Compound & Space group & Case & Method & Remark & Result & observed \\
\hline
germanium(IV) sulfide & - & neutral Va$_{\mathrm{Ge}}$ in a sheet, calculated in a cell of 36 atoms & HSE06 & - & electron affinity 4.91 eV & - \\
trigonal MoSSe & P$\bar{3}$m1, #164 & isolated sheet, 4 ML & HSE06@PBE & - & electron affinity 4.33 eV & - \\
HfSSe & P21/m & sheet, 2 layers & HSEsol & - & electron affinity 5.02 eV & - \\
tetragonal potassium tantalum niobium oxide K$_{2}$TaNbO$_{6}$ & P4/mmm, #123 & neutral Va$_{\mathrm{O}}$ (next to 2 Nb), 30-atom cell, μ$_{i}$ = μ$_{i}$(pure element) & PBEsol & - & formation energy 5.33 eV & - \\
ZnAsS & Pnma & (010) surface, 3.7 Å film & r2SCAN & - & electron affinity 3.96 eV & - \\
tetragonal titanium zirconium nitride TiZrN$_{2}$ & P4/mmm, #123 & (110) slab, 4.4 Å thin film & r2SCAN+SOC & - & work function 2.47 eV & - \\
zinc-blende cadmium(II) telluride & - & (110) slab, 6.9 Å thin film & PBE & - & ionization potential 5.19 eV & ionisation energy = 5.78 eV ((110) face, photothreshold) \\
hexagonal close-packed ruthenium metal & - & (0001) slab, 4.2 Å thin film & LDA (VWN) & - & density of states within about 0.2 eV of the Fermi level 1.336 states/eV per atom & - \\
CdI2-type magnesium diiodide & - & isolated sheet, 3 ML & LDA & - & computed band gap 3.49 eV & - \\
Ge3SSeTe & P3m1 & neutral Te-on-Se antisite, 24-atom cell, from the pure elements & PET-OMat-S (machine-learned potential) & - & formation energy 0.34 eV & - \\
rhombohedral VWCN & R3m, #160 & - & PBEsol & - & computed band gap 0.00 eV & - \\
rhombohedral ScSbSeTe$_{2}$ & R3m, #160 & - & rev-vdW-DF2 & doubtful & density of states within about 0.2 eV of the Fermi level 0.017 states/eV per atom & - \\